When In₂B₂O₄SeS [Cm] is calculated with LDA, the calculated electronic band gap is 1.2 eV.

We ran HSE06 on Sc₃CoPt₂ [P4/mmm] and found that its calculated electronic band gap is 0.0 eV.

When MgPb₂S₃ [Immm] is calculated with LDA, the calculated electronic band gap is 0.5 eV.

When Ba₆Sr₂CaZn₃ [Cmm2] is calculated with HISS+SOC, the calculated electronic band gap is 0.0 eV.

When Ga₂AlSbAs₂ [Cm] is calculated with PBE0, the calculated electronic band gap is 1.9 eV.

We ran vdW-DF3-opt2 on In2Al2PSb3 [P-4m2] and found that its calculated electronic band gap is 0.3 eV.

When Ca₂Cu₂SbAs [Imma] is calculated with r2SCAN+SOC, the calculated electronic band gap is 0.0 eV.

We ran PBEsol0 on In₂GaAlAs₄ [P3m1] and found that its calculated electronic band gap is 1.2 eV.

When Sr₂LaRu₃O₉ [P3̄m1] is calculated with LDA+U, the calculated electronic band gap is 0.0 eV.

We ran PBEsol on KH [R3m] and found that its calculated electronic band gap is 3.2 eV.

When Au5ZnAl2 [Cmmm] is calculated with HISS, the calculated electronic band gap is 0.0 eV.

We ran PBEsol on Cu₂SiS₂Te [Imm2] (at a pressure of 12 GPa) and found that its calculated electronic band gap is 0.6 eV.

When Rb₂LiInF₆ [Fm3̄m] is calculated with HSE06, the calculated electronic band gap is 7.8 eV.

We ran vdW-DF-cx on B1 GaP and found that its calculated electronic band gap is 0.0 eV. In experiments on GaP (F-43m), the band gap is 2.25 eV (p-type).

We ran LDA on V2Fe3Al [P4/mmm] and found that its calculated electronic band gap is 0.0 eV.

When Sc4PAsBi2 [P2/m] (at 0.5 GPa) is calculated with MS-B86bl, the calculated electronic band gap is 0.0 eV.

When HgSbS₃ [Cmc2₁] is calculated with HSE06+D3(BJ), the calculated electronic band gap is 0.0 eV.

When SrGa4O7 [C2/c] (+1.5% uniaxial strain along [010], other dimensions held) is calculated with rev-vdW-DF2, the calculated electronic band gap is 2.4 eV.

We ran HSE06 on HfMoSn [I4/mmm] (keeping the HfNbSn lattice) and found that its calculated electronic band gap is 0.0 eV.

When ZnHfS₂O [Cc] is calculated with r2SCAN+D3(BJ)-ATM, the calculated electronic band gap is 1.6 eV.

When ordered ZnS₀.₂₅Se₀.₇₅ [P3m1] is calculated with DD-RSH-CAM, the calculated electronic band gap is 3.0 eV.

We ran MS-PBEl on Mo₂TiSi₃ [Amm2] (uniaxial [010] strain of -1.5%) and found that its calculated electronic band gap is 0.0 eV.

When Zn₂Cd₂SeS₂Te [Cm] is calculated with HSE06, the calculated electronic band gap is 1.5 eV.

When Pb₃SeTe₂ [P3̄m1] is calculated with HSE06, the calculated electronic band gap is 1.0 eV.